Calculated properties

## Ru(0001) slab with an ordered (2×2) overlayer of O adatoms in threefold hcp positions (¼ monolayer), surface Ru atom (bonded to H and 9 Ru, and to S of the adsorbate; 1.2 Å below the adsorbate-free surface's top heavy atom) beside the adsorbed product of the step H2S → SH* + H* (H2S dissociates at a bond to H), adsorbed at an areal density of 0.99/nm²
RPBE ΔSCF on r²SCAN+rVV10 geometries results
remark: the product may have lower forms
Ru 3d5/2 XPS peak position on a Fermi-referenced binding-energy scale calibrated with one measured line: 279.83 eV
ΔE<sub>B</sub>(Ru 3d5/2) relative to the substrate line: -0.17 eV

## bare RuAl(110), Ru atom (bonded to 7 C, and to 2 Al of the surface) of intact adsorbed tricarbonyl(2,3-dimethylbutadiene)ruthenium, coverage 1.00 per nm²
r²SCAN ΔSCF on r²SCAN+rVV10 geometries results
remark: its lab check passed, but had no case like this; its calibration, in a metal, may not carry over; at best metastable, as a reacted form is lower; less sure for a transition metal in a compound
Ru 3d5/2 XPS peak position on a Fermi-referenced binding-energy scale calibrated with one measured line: 280.27 eV